- TaSi2 (I4/mmm): DFT-r2SCAN (remark: doubtful: differences from other cells or methods may come from unequal k-meshes, smearings or other settings; without LO-TO splitting) ω_max(Γ) 349 cm⁻¹
- ordered Nb0.5Ta0.5C (P4/mmm): SevenNet-l3i5 (machine-learned potential) (remark: without LO-TO splitting) ω_max(Γ) 528 cm⁻¹
- Co2NiSn2S2 (C2/m): MACE-MPA-0 (machine-learned potential) (remark: without LO-TO splitting) ω_max(Γ) 368 cm⁻¹
- Sc2TaNbO8 (P2): MACE-MPA-0 (machine-learned potential) (remark: without LO-TO splitting) ω_max(Γ) 790 cm⁻¹
- Mg3Se2S (Imm2): PET-OMAD-S (machine-learned potential) (remark: without LO-TO splitting) ω_max(Γ) 324 cm⁻¹
- Cr3GaP (P-421m): PET-OMat-S (machine-learned potential) (remark: without LO-TO splitting) ω_max(Γ) 470 cm⁻¹
- Mg2SO (P4/mmm), -1% biaxial strain in the (001) plane: DFT-PBEsol (remark: without LO-TO splitting) ω_max(Γ) 470 cm⁻¹
- SrH2 (Fm-3m): DFT-PBEsol (remark: without LO-TO splitting) ω_max(Γ) 859 cm⁻¹